Simulation summary

compound; symmetry; case; functional; remark; result
delafossite ScCuO2; No. 166; applied [11-20]–[1-100] shear of +2.25%; DFT-PBEsol; -; static dielectric constant 13.6
Al2AsSb; R3m; +0.8% biaxial strain in the (0001) plane; PBE+D3; doubtful: it includes the strain energy of another functional's geometry; energy relative to the unstrained cell 3.653 meV/atom
Ge3As4; I-43d; +1.6% biaxial strain in the (001) plane, other dimensions held; DFT-PBEsol; without LO-TO splitting; highest zone-center phonon 259 cm-1
TaRu3; No. 221; -; LDA (VWN); -; "density of states within about 0.2 eV of the Fermi level 1.127 states/eV per atom; mean Fermi velocity 4.796 10⁵ m/s"
YCoO3; No. 161; -; revPBE; doubtful: the gap is so narrow that the bands may be inverted; hole mass (harmonic mean over directions) 2.888 m_e
K4AgAuBi2; No. 12; (100) in-plane biaxial strain of +0.5%; DFT-PBEsol; -; electron effective mass 0.23 m_e
ZrPtSe3Te; -; two-dimensional structure, biaxially strained in plane by +1%; DFT-PBEsol; -; work function 4.62 eV
KF; Fm-3m; at 4 GPa; DFT (r2SCAN); doubtful; hole mass (harmonic mean over directions) 2.586 m_e
SrHF; No. 216; -; LAK; -; volume 16.6 Å³/atom
YScB2O6; No. 148; -; DFT-PBE; -; calculated smallest direct gap 4.503 eV
TiO2; No. 181; (0001) in-plane biaxial strain of -2%; Buckingham (force field); -; "energy relative to the unstrained cell 1.964 meV/atom; mean in-plane stress, positive in tension -0.731 GPa"
TaSnSe4; -; two-dimensional structure, biaxially strained in plane by +2.4%; DFT-PBEsol; -; "density of states within about 0.2 eV of the Fermi level 0.283 states/eV per atom; energy relative to the unstrained cell 9.986 meV/atom; mean in-plane stress, positive in tension 1.669 N/m"
TaMo3As4; P-6m2; +2% uniaxial strain along [0001]; DFT-PBE; -; "lattice constant a 6.697 Å; lattice constant c 3.450 Å; density 9.521 g/cm³; mean distance to the nearest neighbour 2.586 Å; shortest distance from Ta to its first shell of neighbours 2.613 Å; longest distance from Ta to its first shell of neighbours 2.613 Å"
CSi3; P-3m1; -; DFT-PBE; -; density of states within about 0.2 eV of the Fermi level 0.172 states/eV per atom
BaTaPO2; No. 123; -; MACE-MPA-0 (machine-learned potential); -; formation energy -2.10 eV/atom
CoPtGeSi; No. 31; -; LAK; doubtful: it includes the strain energy of another functional's geometry; formation energy -0.28 eV/atom